First-principles data

r2SCAN gives Os on Hf's site in monoclinic HfO2 (P21/c) (in its lowest form at each charge) (remark: the supercell may bias an open shell's anisotropy; not checked against measurements) a lowest principal value of the elastic dipole (positive if it expands the crystal) (charge +1, Fermi level at the valence band top) of -10.9 eV, a middle principal value of the elastic dipole (positive if it expands the crystal) (charge +1, Fermi level at the valence band top) of -1.7 eV and a highest principal value of the elastic dipole (positive if it expands the crystal) (charge +1, Fermi level at the valence band top) of 4.7 eV.
rev-vdW-DF2//r2SCAN+rVV10 gives the reaction Hf(OtBu)4 → Hf(OtBu)3* + OtBu* (Hf(OtBu)4 = tetrakis(tert-butoxo)hafnium) at a full inhibitor layer of acetylacetone (enol) (bound by Hacac → C5H7O2* + ½ H2; 2.7 per nm²) on bare Cu(111) slab (supercell area of 1.48 nm²) (remark: not checked against measurements; an unconfirmed saddle; the inhibitors move aside, over an unknown barrier) a transition-state energy (relative to the separated reactants) of 1.41 eV, an activation barrier (from the adsorbed state) of 1.93 eV and a shift of the transition-state energy by the inhibitor (inhibited less uninhibited surface, each at its best site) of 1.76 eV.